First-principles data

RbAu2Sb2 (space group C2/m), (40-1) surface
functional: r²SCAN+rVV10
E_vac − EF: 3.71 eV